Neutral Si_i in ordered Ge0.75Si0.25 (Cm, No. 8) (calculated in a cell of 36 atoms) was studied in MS2, where its theoretical largest eigenvalue gap in the neighborhood of the Fermi level equals 0.448 eV and its theoretical E_LUMO − E_HOMO equals 0.000 eV.
The (11-20) face of La2CoNi (R3m, No. 160) (film thickness 4.0 Å) was studied in PBE (remark: doubtful: the cell's symmetry or starting geometry may have kept it from a lower structure), where its average nearest-neighbor distance ⟨dNN⟩ equals 2.346 Å, its film thickness measured between the outermost atomic centers equals 2.346 Å and its min. internuclear distance equals 2.300 Å.
Neutral V_Ge in tetragonal GeO2 (Ge-rich environment, 24 atoms per supercell) was studied in PET-OMat-S (machine-learned potential), where its defect formation enthalpy ΔHf equals 10.98 eV.
Within r²SCAN, ordered NiGe0.5Si0.5 (P21, No. 4) is found to have a formation energy from the elements of -0.20 eV atom⁻¹.
Sb_Se (site 1 of 2) in ordered CdS0.6Se0.4 (R3m, No. 160) (with 25% antimony) was studied in r²SCAN, where its theoretical E_LUMO − E_HOMO equals 0.000 eV.
Within PBEsol, a 2D sheet of Hf3SeS5 (remark: doubtful: the cell and its end members may not have kept one structure) is found to have a mixing enthalpy ΔH_mix with respect to HfSe2 and HfS2 in the same 2D structure of -0.242 meV/atom.
Within HSE06@PBE, a 2D sheet of CdGeBr6 (R3, No. 146) (1 ML) is found to have an EA of 5.14 eV.
Within AM05, the (001) face of orthorhombic W2C (film thickness 7.8 Å) is found to have an electron work function of 3.44 eV. Experimentally, W2C (phase not stated) has a work function of 4.58 eV (Richardson value, A = 190 A/cm2K2, thermionic emission).